Compound  Space group  Theory  Result
PdMoTa4  P4/mmm, tetragonal  AM05  DOS within ~0.2 eV of EF 0.892 states/eV per atom
Ga2Zn3  P-3m1, trigonal  WC  DOS within ~0.2 eV of EF 0.318 states/eV per atom
InAu3  P6_3/mmc, hexagonal  r2SCAN+rVV10  DOS within ~0.2 eV of EF 0.312 states/eV per atom
ZnSi3  P-6m2, hexagonal  PBEsol  DOS within ~0.2 eV of EF 0.377 states/eV per atom; average vF 11.62 10⁵ m/s; Drude ħω_p (rms average over x, y and z) 12.75 eV; Drude ħω_p (ab-plane component) 13.29 eV; c-axis Drude plasma frequency 11.59 eV; bulk resistivity × MFP, directional mean 4.644 10⁻¹⁶ Ω m²
InAg3Sr2  Cm, monoclinic  SG4  DOS within ~0.2 eV of EF 0.594 states/eV per atom
Zr2N  P-3m1, trigonal  r2SCAN+SOC  DOS within ~0.2 eV of EF 0.901 states/eV per atom; average vF 2.677 10⁵ m/s
GaAl2NiSr2  P-6m2, hexagonal  PBEsol  DOS within ~0.2 eV of EF 0.731 states/eV per atom
Rh3Ti2Mg  P4/mmm, tetragonal  r2SCAN  DOS within ~0.2 eV of EF 0.695 states/eV per atom; Drude ħω_p (rms average over x, y and z) 3.478 eV; Drude ħω_p (ab-plane component) 4.014 eV; c-axis Drude plasma frequency 2.018 eV; bulk resistivity × MFP, directional mean 14.83 10⁻¹⁶ Ω m²; in-plane ρλ product 11.09 10⁻¹⁶ Ω m²